DFT results

MoOCl4* → MoOCl3* + Cl* on Mo(110) precovered with 7.1 CH3/nm², periodic surface cell of 1.12 square nanometres | harmonic transition-state theory on r2SCAN+rVV10//rev-vdW-DF2 (remark: the same calculation in rev-vdW-DF2 missed its lab check on clean surfaces' barriers; the barrier may be too high, as the path starts above the reactants' lowest state; the layer rearranges into a higher form than its reference, and a lower one may exist; may be too fast, as any rise to the separated fragments isn't counted) | decadic logarithm of the reactive sticking coefficient at 300 °C in the absence of blocking by the layer 0.0
reaction Ir(EtCp)(cod)* → Ir(cyclo[C(CHCH3)CHCHCHCH])(cod)* + H* on Ir(111) precovered with 3.7 NH per nm², 1.61 nm² cell, cod: 1,5-cyclooctadiene | harmonic transition-state theory on RPBE//rev-vdW-DF2 (remark: the search may have missed a lower arrangement of the layer; any barrier to entering the layer is left out; may be too fast, as any rise to the separated fragments isn't counted) | decadic logarithm of the reactive sticking coefficient at 300 °C in the absence of blocking by the layer -20.7